Formula, Space group, Case, Functional, Remark, Result
InSbSe, Pnma, (001) surface, r2SCAN+rVV10, -, surface energy per unit area 0.2 J/m²
SrMgIn2, #63, -, "Meep, on r2SCAN+rVV10", -, dense L/S contrast of the mask 94.3 %; mask-induced best-focus difference between two pitches 19.2 nm
Zr4Os2N, Fd-3m, -, r2SCAN, -, net spin moment 0.0 μ_B/atom
Sc3SbTe2, #166, -, r2SCAN+rVV10, -, ρλ product 21.9 10⁻¹⁶ Ω m²; product of bulk resistivity and mean free path along the most favourable axis 19.7 10⁻¹⁶ Ω m²; resistivity–mean free path product along the least favorable axis 23.2 10⁻¹⁶ Ω m²; spin polarization P of the electric current (P < 0 for minority spin) 0.00 %
PrInO3, Pnma, -, HSE06, 4f levels left out, calculated Eg^dir 4.22 eV; calculated band gap including spin-orbit coupling 4.22 eV
Y3AlO6, #148, -, HSE06, -, volume per atom 13 Å3/atom
Ca3PtZn2(101) surface, #62, -, r2SCAN, -, work function Φ 2.7 eV
Ta6Zn7, #166, -, linear response in r2SCAN, -, r2SCAN electron-phonon coupling strength 0.27
monocalcium aluminate, #11, -, HSE06, -, calculated bandgap energy 7.0 eV
Al2SbP(112) surface, #115, -, r2SCAN, -, ionization potential 5.3 eV
Cu3TiTe4(100) surface, #215, -, r2SCAN, -, work function Φ 4.9 eV
magnesium aluminum oxide spinel, -, -, DD-RSH-CAM, -, calculated bandgap energy 9.3 eV